TiTaWMo (Pmmm, orthorhombic)
functional: HSE
calculated bandgap: 0.0 eV

NaHf₂N₃ (P3̄m1, trigonal)
functional: SOGGA
calculated bandgap: 1.9 eV

Ba₂H₃Br (P3̄m1, trigonal), on the lattice of Ba2H3I
functional: HISS
calculated bandgap: 3.5 eV

NaCl-type CdS
functional: HSE
calculated bandgap: 1.2 eV
expt.: CdS (wurtzite, P63mc): band gap = 2.45 eV (direct)